DFT results

C₁₃H₁₄BrN₃O₂ in No. 2 by r2SCAN+rVV10 shifted to the HSE06 gap => long-wavelength index of refraction 1.73, electronic dielectric constant 3.00, index of refraction n for 589 nm light 1.77, optical anisotropy Δn in the long-wavelength limit 0.310, refractive-index anisotropy at 589 nm 0.352, Abbe value 26
As₂GeMg in No. 122 by r2SCAN shifted to the HSE06 gap => long-wavelength index of refraction 3.13, electronic dielectric constant 9.77, index of refraction n for 589 nm light 3.90, optical anisotropy Δn in the long-wavelength limit 0.071, refractive-index anisotropy at 589 nm 0.185, direct optical absorption onset E_onset at 1 μm⁻¹ 1.71 eV
Tl3HoI6 in C2 by r2SCAN+rVV10 shifted to the HSE06 gap => long-wavelength index of refraction 2.20, electronic dielectric constant 4.85, index of refraction n for 589 nm light 2.33, optical anisotropy Δn in the long-wavelength limit 0.101, refractive-index anisotropy at 589 nm 0.130, Abbe value 12
Ca₅N₆Ti₂ in No. 15 by r2SCAN shifted to the HSE06 gap => long-wavelength index of refraction 2.30, electronic dielectric constant 5.29, index of refraction n for 589 nm light 2.43, optical anisotropy Δn in the long-wavelength limit 0.041, refractive-index anisotropy at 589 nm 0.063, Abbe value 12
BaO₆SrWZn in No. 216 by r2SCAN shifted to the HSE06 gap => long-wavelength index of refraction 2.11, electronic dielectric constant 4.46, index of refraction n for 589 nm light 2.17, Abbe value 27, direct optical absorption onset E_onset at 1 μm⁻¹ 4.71 eV, calculated energy difference ΔE (absorption onset minus band gap) 0.19 eV
C₈H₁₆CuN₈Ni in No. 2 by r2SCAN+rVV10 shifted to the HSE06 gap => long-wavelength index of refraction 1.67, electronic dielectric constant 2.79, index of refraction n for 589 nm light 1.70, optical anisotropy Δn in the long-wavelength limit 0.149, refractive-index anisotropy at 589 nm 0.157, Abbe value 40
BaF₆Mo in No. 148 by r2SCAN+U shifted to the HSE06 gap => long-wavelength index of refraction 1.54, electronic dielectric constant 2.37, index of refraction n for 589 nm light 1.56, optical anisotropy Δn in the long-wavelength limit 0.019, refractive-index anisotropy at 589 nm 0.023, direct optical absorption onset E_onset at 1 μm⁻¹ 5.48 eV
Pm₃Rb₃S₈Zr in No. 166 by r2SCAN+rVV10 shifted to the HSE06 gap => long-wavelength index of refraction 2.21, electronic dielectric constant 4.88, index of refraction n for 589 nm light 2.35, optical anisotropy Δn in the long-wavelength limit 0.157, refractive-index anisotropy at 589 nm 0.210, direct optical absorption onset E_onset at 1 μm⁻¹ 3.12 eV
RaGa(BO3)F2 in P63/m by r2SCAN shifted to the HSE06 gap => long-wavelength index of refraction 1.66, electronic dielectric constant 2.75, index of refraction n for 589 nm light 1.67, optical anisotropy Δn in the long-wavelength limit 0.045, refractive-index anisotropy at 589 nm 0.047, Abbe value 78
BaCuSe₃Y in No. 63 by r2SCAN+rVV10 shifted to the HSE06 gap => long-wavelength index of refraction 2.55, electronic dielectric constant 6.52, index of refraction n for 589 nm light 2.76, optical anisotropy Δn in the long-wavelength limit 0.074, refractive-index anisotropy at 589 nm 0.089, direct optical absorption onset E_onset at 1 μm⁻¹ 2.50 eV
BrOY in No. 166 by r2SCAN+rVV10 shifted to the HSE06 gap => long-wavelength index of refraction 1.94, electronic dielectric constant 3.76, index of refraction n for 589 nm light 1.98, optical anisotropy Δn in the long-wavelength limit 0.004, refractive-index anisotropy at 589 nm 0.004, Abbe value 38
Cs₂F₆U in No. 71 by r2SCAN+U shifted to the HSE06 gap => long-wavelength index of refraction 1.52, electronic dielectric constant 2.31, index of refraction n for 589 nm light 1.53, optical anisotropy Δn in the long-wavelength limit 0.014, refractive-index anisotropy at 589 nm 0.014, Abbe value 74
Ba2BeN2 in I4/mmm by r2SCAN shifted to the HSE06 gap => long-wavelength index of refraction 2.34, electronic dielectric constant 5.45, index of refraction n for 589 nm light 2.81, optical anisotropy Δn in the long-wavelength limit 0.253, refractive-index anisotropy at 589 nm 0.734, direct optical absorption onset E_onset at 1 μm⁻¹ 2.03 eV
Br₈CaPb₃ in No. 166 by r2SCAN shifted to the HSE06 gap+SOC => long-wavelength index of refraction 2.14, electronic dielectric constant 4.56, index of refraction n for 589 nm light 2.25, optical anisotropy Δn in the long-wavelength limit 0.099, refractive-index anisotropy at 589 nm 0.118, Abbe value 12
C₈H₄FN₃O₃ in No. 2 by r2SCAN+rVV10 shifted to the HSE06 gap => long-wavelength index of refraction 1.92, electronic dielectric constant 3.68, index of refraction n for 589 nm light 2.03, optical anisotropy Δn in the long-wavelength limit 0.696, refractive-index anisotropy at 589 nm 0.868, Abbe value 9.4
F₂FeNbNiO₄ in No. 6 by r2SCAN+U shifted to the HSE06 gap => long-wavelength index of refraction 2.10, electronic dielectric constant 4.42, index of refraction n for 589 nm light 2.19, optical anisotropy Δn in the long-wavelength limit 0.198, refractive-index anisotropy at 589 nm 0.219, Abbe value 17
CoO₈V₃ in No. 45 by r2SCAN+U shifted to the HSE06 gap => long-wavelength index of refraction 2.21, electronic dielectric constant 4.87, index of refraction n for 589 nm light 2.31, optical anisotropy Δn in the long-wavelength limit 0.094, refractive-index anisotropy at 589 nm 0.108, Abbe value 15
FrLiMgTe₂ in No. 119 by r2SCAN shifted to the HSE06 gap+SOC => long-wavelength index of refraction 2.23, electronic dielectric constant 4.96, index of refraction n for 589 nm light 2.37, optical anisotropy Δn in the long-wavelength limit 0.017, refractive-index anisotropy at 589 nm 0.020, Abbe value 11
AsGeNSr₂ in No. 11 by r2SCAN shifted to the HSE06 gap => long-wavelength index of refraction 3.10, electronic dielectric constant 9.62, index of refraction n for 589 nm light 3.73, optical anisotropy Δn in the long-wavelength limit 0.664, refractive-index anisotropy at 589 nm 1.105, direct optical absorption onset E_onset at 1 μm⁻¹ 1.22 eV
ClF₄LiNp in No. 12 by r2SCAN shifted to the HSE06 gap => long-wavelength index of refraction 1.60, electronic dielectric constant 2.56, index of refraction n for 589 nm light 1.62, optical anisotropy Δn in the long-wavelength limit 0.122, refractive-index anisotropy at 589 nm 0.137, Abbe value 40
Mg₂Na₂PSb in No. 99 by r2SCAN shifted to the HSE06 gap => long-wavelength index of refraction 2.72, electronic dielectric constant 7.41, index of refraction n for 589 nm light 3.14, optical anisotropy Δn in the long-wavelength limit 0.044, refractive-index anisotropy at 589 nm 0.103, direct optical absorption onset E_onset at 1 μm⁻¹ 2.05 eV
KRbS₃Si in No. 12 by r2SCAN+rVV10 shifted to the HSE06 gap => long-wavelength index of refraction 1.90, electronic dielectric constant 3.63, index of refraction n for 589 nm light 1.96, optical anisotropy Δn in the long-wavelength limit 0.088, refractive-index anisotropy at 589 nm 0.102, Abbe value 25
K₃O₈P₂Yb in No. 12 by r2SCAN shifted to the HSE06 gap => long-wavelength index of refraction 1.56, electronic dielectric constant 2.43, index of refraction n for 589 nm light 1.57, optical anisotropy Δn in the long-wavelength limit 0.016, refractive-index anisotropy at 589 nm 0.019, Abbe value 65
Cs2RbInBi2 in Ibam by r2SCAN shifted to the HSE06 gap+SOC => long-wavelength index of refraction 3.21, electronic dielectric constant 10.3, index of refraction n for 589 nm light 2.95, optical anisotropy Δn in the long-wavelength limit 0.378, refractive-index anisotropy at 589 nm 0.241, direct optical absorption onset E_onset at 1 μm⁻¹ 0.49 eV